Simulation summary

Compound, Symmetry, Case, Theory, Result
cubic Li2La, Fd-3m, -, WC, DOS near EF (about ±0.2 eV) 1.369 states/eV per atom; G_VRH 7.03 GPa; E_VRH 19.00 GPa; elastic stiffness constant C11 32.82 GPa; elastic stiffness constant C12 15.59 GPa; elastic stiffness constant C44 6.13 GPa
VN, P63/mmc, -3% biaxial strain in the (0001) plane, DFT (r2SCAN), "DOS near EF (about ±0.2 eV) 0.338 states/eV per atom; average band velocity magnitude at EF 3.229 10⁵ m/s; E_strained − E_unstrained 34.75 meV per atom; average in-plane normal stress (+ tensile, − compressive) -22.89 GPa"
NbWS2Se2, -, "sheet, +1% uniaxial strain along the shortest lattice vector, other dimensions fixed", GFN1-xTB (tight binding), DOS near EF (about ±0.2 eV) 0.764 states/eV per atom; E_strained − E_unstrained 0.835 meV per atom; uniaxial stress (tension positive) 0.728 N/m
orthorhombic MoAg, Cmmm, uniaxial [100] strain of +2.4%, DFT (PBEsol), "DOS near EF (about ±0.2 eV) 0.662 states/eV per atom; average band velocity magnitude at EF 5.931 10⁵ m/s; E_strained − E_unstrained 0.426 meV per atom; σ (uniaxial, tension positive) 0.230 GPa"
NbSiC2, R3m, -, DFT (PBEsol), DOS near EF (about ±0.2 eV) 0.455 states/eV per atom; average band velocity magnitude at EF 3.433 10⁵ m/s
orthorhombic ordered Hf0.5Ti0.5Ge, Pmma, -, TPSS, DOS near EF (about ±0.2 eV) 0.469 states/eV per atom
orthorhombic NbWMoSi6, Imm2, -, DFT (r2SCAN), DOS near EF (about ±0.2 eV) 0.235 states/eV per atom
trigonal Ti2NbCAs2, P3m1, -, LDA (VWN), DOS near EF (about ±0.2 eV) 0.658 states/eV per atom